compound	space group	functional	B0 [GPa]
Sr2CuIn3	Cm, no. 8	r²SCAN	43
BaRuP	P4/nmm, no. 129	r2SCAN+rVV10	41
Sc2Pd4In3	P-3m1, no. 164	r²SCAN	117
Cu2Ta3S6	Cmc2_1, no. 36	r²SCAN	106
La2Mn2Si2C	C2/m, no. 12	r²SCAN	76
YZrGe	P4/nmm, no. 129	r²SCAN	87
ScMg2ZrCu2Au2	P-4m2, no. 115	r²SCAN	106
Al2VF9	P-3m1	r2SCAN+U	128
Sr4CrNb3O12	Im-3m, no. 229	r2SCAN+U	183
NbVAs	Pnma, no. 62	r²SCAN	202
K2HI2O6Cl	Pca2_1, no. 29	r²SCAN	26
HfZrPt2Cu2In2	P-4m2, no. 115	r²SCAN	159